{"formula": "gas-phase silylation Co(Me-amd)2 + SiH4 → Co(Me-amd)(SiH3) + HMe-amd", "case": "HMe-amd: N,N'-dimethylacetamidine, Me-amd: N,N'-dimethylacetamidinate", "xc": "ωB97X-D3(BJ)", "interatomic distance R(Co-Si) of the newly created bond in the first product [angstrom]": 2.41, "Mayer bond order of the new Co-Si bond in the first product": 0.93, "q_Hirshfeld(Co) in product 1 [e]": 0.36, "newly formed H–N bond distance in product 2 [angstrom]": 1.00, "Mayer bond index for the H-N bond formed in the second product": 0.97}